Computed values

NiAu, (001) film, about 14 Å thick, with Ag for the outermost Au by r2SCAN meta-GGA → net magnetic moment μ 0.32 μ_B/atom
BiCa2Sb in R3m, #160, neutral vacancy on the Ca sublattice (V_Ca) (site 2 of 2), 32-site supercell by GGA-PBEsol → DOS within ~0.4 eV of EF 0.279 states/eV per atom
Ir3V in Pm-3m, #221 by r2SCAN+SOC → DOS within ~0.4 eV of EF 0.613 states/eV per atom
Sc2SiSe in Cmcm, #63 by r2SCAN+SOC (remark: doubtful: it includes the strain energy of another functional's geometry) → E_form -1.39 eV/atom